DFT results

zinc-blende BeSe in F-43m, -2% biaxial strain in the (111) plane by TASK => CBM effective mass 0.33 m_e
RbLiTeBr4Cl2 in C2, on the lattice of CsLiTeBr4Cl2 by hybrid DFT (HSE06) => CBM effective mass 1.81 m_e